DFT results

PBE run on AuCdSi (Fmmm) finished: average DOS within approximately ±0.2 eV of the Fermi level = 0.377 states/eV per atom
PBEsol run on Mn2V2GeSi (#99) (remark: not the ground state) finished: average DOS within approximately ±0.2 eV of the Fermi level = 0.693 states/eV per atom, near-EF spin polarization = -45.35 %, largest atomic spin magnetic moment = 1.715 μB